DFT results

- AlNi in Pm3̄m, No. 221, cobalt diffusion via vacancies, on the Ni sublattice, in a pair with one Ni vacancy: PBEsol on r2SCAN geometries (remark: the same calculation in r2SCAN missed its lab check; an upper bound) activation energy of diffusion at a fixed vacancy concentration 3.08 eV
- wurtzite Al₀.₇₅Sc₀.₂₅N with Be on 18.8% of the cation sites and compensating vacancies on 6.25% of the N sites, stress-free, one Al₂₇Sc₁₂Be₉N₄₅ SQS, most favourable unconstrained ferroelectric reversal path identified in a cell of 48 f.u.: LDA (remark: not checked against measurements) ferroelectric switching barrier 32.1 meV per formula unit
- adsorbate-free (010) face of NiSi (Miller indices referred to the Pnma cell with b shortest), reaction [C4H9S]* + HfCl4 → Cl* + [C4H9S]HfCl3 at a full inhibitor layer of butanethiol (bound by BuSH → C4H9S* + H*; 4.4 per nm²), less one molecule per cell,, lateral cell area: 1.13 nm²: rev-vdW-DF2//r2SCAN+rVV10 (remark: not checked against measurements; the reference layer relaxed to a lower form; the separated products may be too high; the slab has a lower form) ΔE, separated reactants → separated products 1.03 eV
- silanol-terminated SiO₂ (α-cristobalite, (101) face) with 4.9 single ≡Si–OH sites per nm², Hf atom (in CHCl2HfO2; bonded to 2 O and 2 Cl, and to 2 O of the surface) of the adsorbed product of the step O-HfCl3* + HCOOH → O-HfCl2(O2CH)* + HCl (earlier: HfCl4 binds at O-H and loses Cl as HCl), surface concentration Γ = 0.61 nm⁻²: PBEsol ΔSCF on r2SCAN+rVV10 geometries (remark: its lab check passed, but had no case like this; its calibration, in a metal, may not carry over; the product may have lower forms; less sure for a transition metal in a compound) Hf 4f7/2 BE (vs. E_vac of the adsorbate-free surface, one-point calibration to experiment) 22.95 eV
- gas-phase dissociative ionization e⁻ + SiMe(SH) → SiMe⁺ + SH + 2 e⁻: r2SCAN-D4//ωB97X-D3(BJ) (remark: not checked against measurements) thermodynamic threshold (T = 0 K) 10.92 eV
- gaseous 2,3-dimethyl-1,3-butadiene (dmbd), C atom (bonded to 3 C; one of 2 alike), gas phase, single molecule: r2SCAN+rVV10 lower end of the C–C bond-length range 1.34 Å, upper end of the C–C bond-length range 1.50 Å
- sinoite (N₂OSi₂), substitutional beryllium on the silicon site: HSE (remark: this charge state isn't settled) nearest-neighbour distance d_NN of Be (neighbour: O), charge +1 1.53 Å, Be displacement from the ideal lattice site, charge state +1 0.03 Å, nearest-neighbour distance d_NN of Be (neighbour: O), charge 0 1.53 Å, Be displacement from the ideal lattice site, charge state 0 0.09 Å, nearest-neighbour distance d_NN of Be (neighbour: O), charge -1 1.56 Å, Be displacement from the ideal lattice site, charge state -1 0.10 Å
- one Li atom on defect-free freestanding single-layer 1T-ZrS₂: r2SCAN+rVV10 (remark: not checked against measurements; may not be converged) through-sheet diffusion barrier from where the atom lands 3.70 eV
- AsNb in I4₁md, No. 109, free-standing (001) nanofilm (thickness 0.59 nm), 4 atomic planes, different top and bottom terminations (top: Nb), ordered array of 8.3 H adatoms per nm² on the upper surface, at 300 K, current flow in the poorer-conducting in-plane ⟨100⟩ direction: PBEsol + non-self-consistent spin-orbit coupling on rescaled r2SCAN geometries (remark: not checked against measurements; functionals differ widely on its moments) width-normalized ballistic conductance at ΔE_F = -0.2 eV 3.29 G₀/nm, width-normalized ballistic conductance at ΔE_F = -0.1 eV 2.97 G₀/nm, width-normalized ballistic conductance at ΔE_F = +0.1 eV 3.29 G₀/nm, width-normalized ballistic conductance at ΔE_F = +0.2 eV 2.03 G₀/nm
- monoclinic HfO₂(1̄11) hydroxylated to 2.3 bridged and 2.3 terminal OH groups/nm², C atom (bonded to H and 2 O) of intact adsorbed HCOOH, surface concentration Γ = 0.76 nm⁻²: r2SCAN on r2SCAN+rVV10 geometries (remark: at best metastable, as a reacted form is lower) ground-state QTAIM charge of C 1.70 e
- amorphous InGaZnO_x (In/Ga/Zn molar ratio 4/1/1), O atom (bonded to 2 In and 2 Zn; 3.41 Å from the defect) at an O vacancy holding one H (charge -1; as H on metal; the missing O was bonded to 1 In and 2 Ga; nearest metals Zn at 1.7 Å, In at 1.8 Å, In at 2.3 Å, In at 2.4 Å and Ga at 3.5 Å): HSE06 on r2SCAN geometries (remark: such values missed their lab check; a learned potential made the glass; metals trap two of the electrons, and in HSE06 such forms are almost never as stable as charge +1) ¹⁷O quadrupole coupling constant (C_Q) 2.78 MHz
- S adatom on free-standing monolayer 2H-WSe₂: HSE preferred charge state when the Fermi level lies at the middle of the band gap 0.00 e, exclusively stable charge state 0.00 e